Computed values

hafnium zirconium oxide (HfZrO₄) (space group #7), W_Hf–Si_Hf, polar orthorhombic phase, Hf and Zr in alternate (001) planes, charge -1, spin 3/2, about C1 symmetry, nucleus: Hf with 7 O at 2.04 to 2.31 Å, 3.44 Å from the atom with the most spin by r²SCAN on HSE06 geometries (remark: hardly checked against measurements for such a metal; the isotropic part lacks core polarization) → A_iso(¹⁷⁷Hf) 4.84 MHz, ¹⁷⁷Hf dipolar HFC A_dip (A∥ = A_iso + 2A_dip) 0.18 MHz